1. low quartz (silica), Sb-for-Si substitution, net spin 1 μB at charge 0 and 0 μB at charge -1, in a metastable form at charge 0: DD-r2SCAN (remark: such values missed their lab check) vertical emission energy for recombination of a conduction band electron with the defect in charge state 0 2.99 eV, vertical defect-to-conduction-band transition energy, initial charge -1 6.18 eV, vertical transition energy for radiative hole capture, initial charge state -1 4.40 eV, optical ionization energy (vertical) for hole detrapping from charge 0 7.59 eV